Compound, Symmetry, Case, Theory, Wavenumber of the lowest-lying optical phonon at the Brillouin zone centre (negative if imaginary) [cm^-1]
BaSnO3, Pm-3m, on the lattice of SrSnO3, PBE, 133.8